DFT results

- rhombohedral Pb2AcFeO6 (R3, rhombohedral): r²SCAN+U shifted to the HSE06 gap refractive index extrapolated to infinite wavelength 2.34, ion-clamped dielectric constant 5.46, optical constant n at 589 nm 2.53, Δn (long-wavelength limit) 0.050, Δn at 589 nm 0.013, direct absorption onset at α = 1 μm⁻¹ 2.38 eV
- cubic Ba2LuFeO6 (Fm-3m, cubic): r²SCAN+U shifted to the HSE06 gap refractive index extrapolated to infinite wavelength 2.54, ion-clamped dielectric constant 6.46, optical constant n at 589 nm 2.96, direct absorption onset at α = 1 μm⁻¹ 2.44 eV, calculated excess of the optical onset over the energy gap 0.18 eV, direct absorption onset at α = 10 μm⁻¹ 2.55 eV
- monoclinic CdPuF5 (C2/c, monoclinic): r²SCAN shifted to the HSE06 gap refractive index extrapolated to infinite wavelength 1.50, ion-clamped dielectric constant 2.26, optical constant n at 589 nm 1.52, Δn (long-wavelength limit) 0.024, Δn at 589 nm 0.025, Abbe value 47
- ullmannite-type IrSbS: r²SCAN shifted to the HSE06 gap refractive index extrapolated to infinite wavelength 3.65, ion-clamped dielectric constant 13.3, optical constant n at 589 nm 4.26, direct absorption onset at α = 1 μm⁻¹ 2.33 eV, calculated excess of the optical onset over the energy gap 0.12 eV, direct absorption onset at α = 10 μm⁻¹ 2.51 eV
- monoclinic C20H28MnNa2O26 (C2/m, monoclinic): r²SCAN+U+rVV10 shifted to the HSE06 gap refractive index extrapolated to infinite wavelength 1.66, ion-clamped dielectric constant 2.76, optical constant n at 589 nm 1.70, Δn (long-wavelength limit) 0.314, Δn at 589 nm 0.347, direct absorption onset at α = 1 μm⁻¹ 4.22 eV
- trigonal Tl3Mn2SnBr9 (P-3m1, trigonal): r²SCAN+U+rVV10 shifted to the HSE06 gap refractive index extrapolated to infinite wavelength 2.14, ion-clamped dielectric constant 4.57, optical constant n at 589 nm 2.25, Δn (long-wavelength limit) 0.035, Δn at 589 nm 0.040, Abbe value 13
- rhombohedral Rb3WO3F3 (R3, rhombohedral): r²SCAN shifted to the HSE06 gap refractive index extrapolated to infinite wavelength 1.62, ion-clamped dielectric constant 2.63, optical constant n at 589 nm 1.64, Δn (long-wavelength limit) 0.099, Δn at 589 nm 0.109, Abbe value 45
- rhombohedral CaC2O2N2 (R3c, rhombohedral): r²SCAN shifted to the HSE06 gap refractive index extrapolated to infinite wavelength 1.82, ion-clamped dielectric constant 3.33, optical constant n at 589 nm 1.86, Δn (long-wavelength limit) 0.352, Δn at 589 nm 0.380, Abbe value 35
- monoclinic RhSBr (C2/m, monoclinic): r²SCAN+rVV10 shifted to the HSE06 gap refractive index extrapolated to infinite wavelength 2.97, ion-clamped dielectric constant 8.85, optical constant n at 589 nm 3.55, Δn (long-wavelength limit) 0.550, Δn at 589 nm 0.664, direct absorption onset at α = 1 μm⁻¹ 2.09 eV
- C9H11BrN2O3 (P-1): r²SCAN+rVV10 shifted to the HSE06 gap refractive index extrapolated to infinite wavelength 1.73, ion-clamped dielectric constant 2.99, optical constant n at 589 nm 1.77, Δn (long-wavelength limit) 0.306, Δn at 589 nm 0.348, Abbe value 25
- rhombohedral Li2PbMgCl6 (R3, rhombohedral): r²SCAN shifted to the HSE06 gap with spin–orbit coupling refractive index extrapolated to infinite wavelength 1.86, ion-clamped dielectric constant 3.47, optical constant n at 589 nm 1.91, Δn (long-wavelength limit) 0.021, Δn at 589 nm 0.023, Abbe value 24
- tetragonal C20H20S4Sn (I-4, tetragonal): r²SCAN+rVV10 shifted to the HSE06 gap refractive index extrapolated to infinite wavelength 1.84, ion-clamped dielectric constant 3.38, optical constant n at 589 nm 1.89, Δn (long-wavelength limit) 0.132, Δn at 589 nm 0.146, Abbe value 24
- trigonal Ca2PbCl6 (P-31m, trigonal): r²SCAN shifted to the HSE06 gap with spin–orbit coupling refractive index extrapolated to infinite wavelength 1.82, ion-clamped dielectric constant 3.30, optical constant n at 589 nm 1.86, Δn (long-wavelength limit) 0.029, Δn at 589 nm 0.031, Abbe value 24
- BaVO3 (Cm): r²SCAN+U shifted to the HSE06 gap refractive index extrapolated to infinite wavelength 2.75, ion-clamped dielectric constant 7.59, optical constant n at 589 nm 1.82, Δn (long-wavelength limit) 0.444, Δn at 589 nm 0.584, direct absorption onset at α = 1 μm⁻¹ 1.34 eV
- RhPTe (Pbca): r²SCAN shifted to the HSE06 gap refractive index extrapolated to infinite wavelength 4.26, ion-clamped dielectric constant 18.1, optical constant n at 589 nm 5.34, Δn (long-wavelength limit) 0.031, Δn at 589 nm 0.103, direct absorption onset at α = 1 μm⁻¹ 1.50 eV
- triclinic CaICl2 (P-1, triclinic): r²SCAN+rVV10 shifted to the HSE06 gap refractive index extrapolated to infinite wavelength 1.76, ion-clamped dielectric constant 3.11, optical constant n at 589 nm 1.84, Δn (long-wavelength limit) 0.273, Δn at 589 nm 0.364, direct absorption onset at α = 1 μm⁻¹ 2.05 eV